Computed values

formula, symmetry, system, method, remark, result, measured
Ca2AuO2Br, R-3m, (0001)-plane biaxial strain: -1.5%, r2SCAN+D3(BJ), -, "calculated direct gap Eg,dir 3.344 eV", -
LuWO4, P2/c, -, BEEF-vdW, -, volume 12.4 A^3/atom, -
SnTe2, P63/mmc, at the lattice parameters of TiTe2, rVV10, -, density of states within about 0.2 eV of the Fermi energy 0.732 states/eV per atom, -
Cu2ZnSnS4, I-4, -, SevenNet-l3i5 (machine-learned potential), -, frequency of the lowest Γ-point optical mode (negative values denote imaginary frequencies) 69.27 cm^-1, -
Ti6IrSb, Pm-3, -, HSE06 hybrid DFT, -, calculated bandgap energy 0.00 eV, -
L10 VPt, -, (100)-plane biaxial strain: +3%, OFR2, -, density of states within about 0.2 eV of the Fermi energy 0.737 states/eV per atom; Fermi-surface average of vF 4.370 10⁵ m/s; strain energy 43.94 meV per atom; average in-plane stress (σxx + σyy)/2 (tensile > 0) 16.35 GPa, -
KAsF6, R-3, -, DD-PBE0, doubtful: the cell may not be fully relaxed, "calculated direct gap Eg,dir 12.38 eV", -
Ta2IrCo5, Amm2, -, DFT-LDA, -, density of states within about 0.2 eV of the Fermi energy 0.900 states/eV per atom, -
RuPt, P4/mmm, -, DFT (PBEsol), -, volume 14.1 A^3/atom, -
HfSc2Mn3Ge3, Amm2, -, PET-OMat-S (machine-learned potential), -, transverse sound velocity vt of the polycrystalline aggregate 3.012 km s⁻¹; elastic Debye temperature θD 392.7 K, -
calcite (CaCO3), -, (10-10)-plane biaxial strain: +1.5%, DFT-LDA, -, strain energy 1.868 meV per atom; average in-plane stress (σxx + σyy)/2 (tensile > 0) 1.717 GPa, -
Eu3Mg2Cu2P4, P-3m1, -, DFT (PBEsol), -, volume 19.7 A^3/atom, -
L21 HfPd2In, -, -, DFT (PBEsol), -, frequency of the lowest Γ-point optical mode (negative values denote imaginary frequencies) 91.91 cm^-1, -
Pb2HgSeTe2, Imm2, -, DFT (PBEsol), -, volume 29.6 A^3/atom, -
rock-salt TaC, Fm-3m, -, r2SCAN meta-GGA, doubtful, electrical resistivity at 300 K 19.9 uOhm cm, resistivity 30 μΩ cm (NaCl type)
Ag2O3, Fdd2, +3% uniaxial strain parallel to [001], HSE06 hybrid DFT, -, calculated bandgap energy 1.99 eV, -
CaAgCdSi2, I-4m2, -, MACE-MPA-0 (machine-learned potential), -, frequency of the lowest Γ-point optical mode (negative values denote imaginary frequencies) 74.71 cm^-1, -
CaTiNbIr2, I-4m2, -, r2SCAN-L, -, volume 20.2 A^3/atom, -
AgGa3As2Te2, P-4m2, -, r2SCAN meta-GGA, -, calculated bandgap energy 0.27 eV, -
Li2ThGeSe4, P2/m, -, r2SCAN meta-GGA, -, calculated bandgap energy 1.33 eV, -
MgPbCdZnTe4, P2/m, -, r2SCAN meta-GGA, -, mass per unit volume 6.589 g/cm³; mean nearest-neighbour distance 2.911 Å; lattice parameter a 7.577 Å; b 4.260 Å; c lattice constant 7.646 Å; β angle of the conventional unit cell 110.1 degrees, -
ordered ZnS0.25Se0.25Te0.5, P-42m, -, evGW@r2SCAN, -, "calculated direct gap Eg,dir 2.290 eV", -
Na5InO4, P2/m, -, DFT (PBEsol), -, transverse sound velocity vt of the polycrystalline aggregate 2.652 km s⁻¹; elastic Debye temperature θD 374.7 K, -
AlMoPt6, P4/mmm, -, HSE06 hybrid DFT, -, calculated bandgap energy 0.00 eV, -